First-principles data

HSE12s run on Y2MnPt3Si4 [P-4m2], Mg_{Mn} center, 1 in 4 finished: density of electronic states g(E) within roughly 0.4 eV on either side of the Fermi level = 0.283 states/eV per atom, degree of spin polarisation around E_F = 0.95 %, total spin magnetic moment of the cell = 12.37 Bohr magnetons, largest single-site spin moment (m_max) = 4.279 Bohr magnetons
rev-vdW-DF2 run on MoWTe4 [Pmn21] finished: density of electronic states g(E) within roughly 0.4 eV on either side of the Fermi level = 0.303 states/eV per atom